{"formula": "magnesium manganese telluride Mg3MnTe4", "sg": "P-4m2, No. 115", "case": "(114) face", "xc": "r2SCAN", "surface energy [J/m²]": 0.39}
{"formula": "ZrTi2Ni intermetallic", "sg": "Cmcm, No. 63", "case": "(041) face, no spin", "xc": "r2SCAN", "surface energy [J/m²]": 2.15}
{"formula": "K2GeOS2", "sg": "C2/m, No. 12", "case": "(001) face", "xc": "r2SCAN", "surface energy [J/m²]": 0.22}
{"formula": "CrB-type scandium monosilicide", "sg": "Cmcm, No. 63", "case": "(101) face", "xc": "r2SCAN", "surface energy [J/m²]": 1.32}
{"formula": "zinc-blende cadmium selenide", "sg": "F-43m, No. 216", "case": "(100) face", "xc": "r2SCAN", "surface energy [J/m²]": 0.47}
{"formula": "Sc2IrIn8", "sg": "P4/mmm", "case": "(113) surface", "xc": "r2SCAN", "surface energy [J/m²]": 0.75}
{"formula": "Y2BC2", "sg": "I4/mmm, No. 139", "case": "(001) face", "xc": "r2SCAN", "surface energy [J/m²]": 1.70}
{"formula": "cesium copper phosphide CsCu2P", "sg": "I41/amd, No. 141", "case": "(101) face", "xc": "r²SCAN+rVV10", "remark": "may be polar", "surface energy [J/m²]": 0.49}
{"formula": "strontium nickel oxide SrNi4O8", "sg": "R-3m, No. 166", "case": "(01-18) face", "xc": "r2SCAN", "surface energy [J/m²]": 0.87}
{"formula": "Rb2Au5In3 intermetallic", "sg": "Ibam, No. 72", "case": "(110) face", "xc": "r2SCAN", "surface energy [J/m²]": 0.47}
{"formula": "TlY(BO3)2", "sg": "R-3, No. 148", "case": "(01-12) face", "xc": "r2SCAN", "surface energy [J/m²]": 0.98}
{"formula": "magnesium gallium nitride Mg3GaN", "sg": "Pm-3m, No. 221", "case": "(210) face", "xc": "r2SCAN", "surface energy [J/m²]": 1.16}